{"formula": "cubic antiperovskite Sr3NAs", "xc": "HSE06@PBE", "calculated direct band gap [eV]": 1.440}
{"formula": "AlB2-type TaB2", "sg": "P6/mmm", "case": "-1% biaxial strain in the (11-20) plane", "xc": "PBEsol", "remark": "without LO-TO splitting", "highest phonon wavenumber at q = 0 (without LO–TO splitting) [1/cm]": 848}